{"compound": "GeO2 grown in a hydrogen ambient (10^0 bar, 900 °C, anion share 1) with Ga at a doping level of 10^15 cm⁻³ and given a post-growth anneal at 900 °C", "method": "VASP (PBEsol with hybrid band edges)", "remark": "hydrogen from H2 or its compound with the anion, whichever gives it the lower chemical potential", "acceptor ionisation energy [eV]": 0.178}
{"compound": "Na-doped Cu2O (10^17 cm⁻³) grown at 450 °C with an anion share of 0", "method": "VASP (PBEsol)", "acceptor ionisation energy [eV]": 0.145}
{"compound": "cubic GaN, doped with 10^15 cm⁻³ Mg, grown at 800 °C with anion share 1", "method": "HSE (33% exact exchange)", "acceptor ionisation energy [eV]": 0.351}
{"compound": "CuScO2, doped with 10^19.6 cm⁻³ Mg, grown at 1100 °C with anion share 1 and copper share 0.5 and 10^−0.5 bar of hydrogen, annealed at 550 °C", "method": "VASP (PBEsol with hybrid band edges)", "remark": "hydrogen from H2 or its compound with the anion, whichever gives it the lower chemical potential", "acceptor ionisation energy [eV]": 0.256}